Within DFT (r2SCAN), the point defect Zn_Ag in Ag4Al (space group C2/m) (1 in every 24 substituted) is found to have an electronic density of states near the Fermi level (within about 0.4 eV) of 0.263 states/eV per atom.

Within DFT (PBEsol), La2FeGaC (space group P4/mmm) is found to have an electronic density of states near the Fermi level (within about 0.4 eV) of 0.734 states/eV per atom, a spin polarization P close to the Fermi level of -4.53 %, a G_Hill of 42.37 GPa, a Young's modulus (Voigt–Reuss–Hill average) of 110.2 GPa, an elastic stiffness constant C11 of 174.3 GPa and an elastic stiffness constant C12 of 36.21 GPa.

CaCu2Zn9 (space group P6/mmm) was studied in WC, where its electronic density of states near the Fermi level (within about 0.4 eV) equals 0.256 states/eV per atom.

The point defect Ta_Hf in ordered Hf0.5Ti0.5Te2 (space group P2/m) (1 in every 4 substituted) was studied in HSE06+D3(BJ), where its electronic density of states near the Fermi level (within about 0.4 eV) equals 0.340 states/eV per atom.

Within DFT (LDA), the neutral point defect Pt_Au in BaMg2PtAu (space group I4mm) (25-atom supercell) is found to have an electronic density of states near the Fermi level (within about 0.4 eV) of 0.397 states/eV per atom.

Within TASK, Pd3Au3Ag (space group P63/m) (remark: doubtful: the average over energy may be far from the value at the Fermi level itself, and can even change the other way) is found to have an electronic density of states near the Fermi level (within about 0.4 eV) of 0.588 states/eV per atom.

Within r2SCAN+D3(BJ), the neutral point defect V_Te in Cu2Te (cuprous telluride) (space group C2/m) (24-atom supercell) is found to have an electronic density of states near the Fermi level (within about 0.4 eV) of 0.275 states/eV per atom.

The neutral point defect V_Ti (site 4 of 4) in ordered Hf0.5Ti4.5Ge3 (space group P312) (32-atom supercell) was studied in HSEsol, where its electronic density of states near the Fermi level (within about 0.4 eV) equals 0.448 states/eV per atom.

The point defect Si_Zn in Ti2ZnN MAX phase (1 in every 8 substituted) was studied in SG4, where its electronic density of states near the Fermi level (within about 0.4 eV) equals 0.500 states/eV per atom.

SrRh2SiGe (space group Cmme) was studied in HSE12s, where its electronic density of states near the Fermi level (within about 0.4 eV) equals 0.376 states/eV per atom.

LaRhBN (space group P4/nmm) was studied in PBEsol+SOC, where its electronic density of states near the Fermi level (within about 0.4 eV) equals 0.215 states/eV per atom.

Within DFT (r2SCAN), the point defect Nb_Ta (site 1 of 2) in TaWMoP3 (space group P-6m2) (1 in every 6 substituted) is found to have an electronic density of states near the Fermi level (within about 0.4 eV) of 0.415 states/eV per atom.

The point defect Cd_Zn in Pt2CuZn (space group P4/mmm) (1 in every 8 substituted) was studied in OFR2 (remark: doubtful: the average over energy may be far from the value at the Fermi level itself, and can even change the other way), where its electronic density of states near the Fermi level (within about 0.4 eV) equals 0.560 states/eV per atom.

Within r2SCAN+SOC, the point defect Sr_Y in YPtPdIn (space group P63mc) (1 in every 8 substituted) is found to have an electronic density of states near the Fermi level (within about 0.4 eV) of 0.502 states/eV per atom.

Within r2SCAN+SOC, W substituting for Pa in PaP2 (space group P4/nmm) (1 in 8) is found to have an electronic density of states near the Fermi level (within about 0.4 eV) of 0.775 states/eV per atom.

Within hybrid DFT (HSE06), the point defect Mn_Cr (14-fold site) in Cr (chromium metal) (space group Pm-3n) (1 in every 32 substituted) is found to have an electronic density of states near the Fermi level (within about 0.4 eV) of 0.407 states/eV per atom.

Within DFT (r2SCAN), hcp ruthenium metal is found to have an electronic density of states near the Fermi level (within about 0.4 eV) of 0.785 states/eV per atom.

The point defect Fe_Cu (site 3 of 3) in Co4Ag5Cu3 (space group P3m1) (11.1% Fe substitution) was studied in r2SCAN+rVV10, where its electronic density of states near the Fermi level (within about 0.4 eV) equals 0.542 states/eV per atom, its spin polarization P close to the Fermi level equals -51.00 %, its total magnetization of the cell equals 25.65 μ_B and its largest local spin magnetic moment μ_spin equals 3.112 μ_B.

Within DFT (r2SCAN), Pd substituting for Rh in La3Ir7Rh2 (space group C2/m) (1 in 6) is found to have an electronic density of states near the Fermi level (within about 0.4 eV) of 0.805 states/eV per atom.

Ta5Ru6Pt (space group C2/m) was studied in HSE12, where its electronic density of states near the Fermi level (within about 0.4 eV) equals 0.295 states/eV per atom.

The neutral point defect V_Cu in CuZnBi (space group F-43m) (24-atom supercell) was studied in r2SCAN+SOC, where its electronic density of states near the Fermi level (within about 0.4 eV) equals 0.304 states/eV per atom.

LaTiPO (space group P4/nmm) was studied in hybrid DFT (HSE06), where its electronic density of states near the Fermi level (within about 0.4 eV) equals 0.333 states/eV per atom.

A neutral C interstitial in Ta3Ge2 (space group P4/mbm) (30-atom cell) was studied in v2-sregTM, where its electronic density of states near the Fermi level (within about 0.4 eV) equals 0.529 states/eV per atom.

HfTa7C8 (space group P2/m) was studied in HSEsol, where its electronic density of states near the Fermi level (within about 0.4 eV) equals 0.253 states/eV per atom.